* amorphous SiO2 with 4.1 OH/nm², MoO2Cl2 adsorbed on a full inhibitor layer of phenol (bound by phenol + OH* → C6H5O* + H2O; 4.1 per nm²), less one molecule per cell,, 1.45 nm² cell: transition-state theory on optB88-vdW//r²SCAN+rVV10 (remark: not checked against measurements; one patch of a glass that a learned potential made; the slab has a lower form; with estimated vibrations) log10 of the rate coefficient for molecular desorption in s⁻¹ at 250 °C 11.5, log10 of the rate coefficient for molecular desorption in s⁻¹ at 400 °C 12.6
* pristine TiN(100), tricarbonyl(1,3-cyclohexadiene)ruthenium adsorbed on a full inhibitor layer of aniline (bound by aniline → C6H6N* + ½ H2; 4.5 per nm²), 1.78 nm² cell: transition-state theory on optB88-vdW//r²SCAN+rVV10 (remark: not checked against measurements; with estimated vibrations) log10 of the rate coefficient for molecular desorption in s⁻¹ at 150 °C 12.0
* bare tungsten(110), tetrakis(ethylmethylamido)hafnium adsorbed on a full inhibitor layer of aniline (bound by aniline → C6H6N* + ½ H2; 2.7 per nm²), 1.48 nm² cell: transition-state theory on rev-vdW-DF2//r²SCAN+rVV10 (remark: not checked against measurements; with estimated vibrations) log10 of the rate coefficient for molecular desorption in s⁻¹ at 150 °C 11.3